Simulation summary

alpha-Al2O3 (space group R-3c), N on O's site next to N on O's site, charge +2, spin 1, about C1 symmetry, nucleus: Al with 5 O at 1.84 to 1.97 Å and 1 N at 2.05 Å, 2.05 Å from the atom with the most spin
functional: HSE
e²qQ/h of ²⁷Al: 4.36 MHz
asymmetry parameter of the electric-field-gradient (EFG) tensor: 0.42
N↑ − N↓ in the atom's Voronoi cell: 0.034 electrons
integrated s spin density inside the atomic PAW sphere: 0.005 electrons
p-orbital spin population in the atom's PAW sphere: 0.012 electrons
d contribution to the site's PAW-sphere spin magnetisation: 0.008 electrons